{"compound": "ScZr2Nb12", "space_group": "I4/mmm", "method": "r2SCAN meta-GGA", "average volume per atom [A^3/atom]": 19.2}
{"compound": "Mg-Ag-Bi compound Mg₂AgBi₂", "space_group": "#12", "method": "r²SCAN+rVV10", "average volume per atom [A^3/atom]": 26.7}